Simulation summary

According to HSE06, NaKIn2O2 (space group Cm) has a computed E$_{g}$ (direct) of 1.105 eV.
According to evGW@r²SCAN, HgScAlSe2Te2 (space group C2) has a computed E$_{g}$ (direct) of 2.545 eV.
According to evGW0@r²SCAN, CsAgS$_{3}$ (space group #15) (biaxially strained by +1% in the (001) plane) has a computed E$_{g}$ (direct) of 3.526 eV.
According to HSE06@PBE, a sheet of Hf3TeSeS4 has a computed E$_{g}$ (direct) of 2.286 eV.
At the LDA level, C$_{7}$H$_{8}$O$_{2}$Te (space group #2) (at a pressure of 1 GPa) shows a computed E$_{g}$ (direct) of 1.737 eV.
According to LDA, C$_{28}$H$_{14}$O$_{6}$ (space group #14) has a computed E$_{g}$ (direct) of 0.466 eV.
At the PBEsol level, lithium barium orthosilicate (Li$_{2}$BaSiO$_{4}$) (space group #121) (biaxially strained by +2% in the (100) plane) shows a computed E$_{g}$ (direct) of 4.607 eV.
According to RS-DDH, MgLa2HfO6 (space group R-3) has a computed E$_{g}$ (direct) of 6.860 eV.
According to PBE0@PBE, bismuth bromide (BiBr$_{3}$) (space group #14) (+0.5% strain applied along the [010] axis) has a computed E$_{g}$ (direct) of 4.119 eV.
At the HSE06 level, Hg$_{3}$Zn$_{3}$SSe$_{5}$ (space group #156) shows a computed E$_{g}$ (direct) of 0.611 eV.
According to DD-r²SCANH, RbAlAsH (space group #186) has a computed E$_{g}$ (direct) of 3.412 eV.
According to HISS, UCdO4 (space group Cmmm) (+2.4% uniaxial strain along [001], other dimensions held) has a computed E$_{g}$ (direct) of 4.799 eV.
According to LDA, C$_{16}$H$_{8}$N$_{2}$ (space group #2) has a computed E$_{g}$ (direct) of 1.472 eV.
At the DD-RSH-CAM level, C$_{4}$H$_{3}$F$_{2}$N (space group #61) (at a pressure of 3 GPa) shows a computed E$_{g}$ (direct) of 6.272 eV.
According to evGW0@r²SCAN, Au$_{2}$HgSiS$_{3}$Se (space group #8) has a computed E$_{g}$ (direct) of 1.385 eV and a median optical transition energy of 5.656 eV.
At the r²SCAN+D3(BJ) level, C$_{20}$H$_{28}$Cl$_{2}$O$_{4}$ (space group #14) shows a computed E$_{g}$ (direct) of 4.241 eV.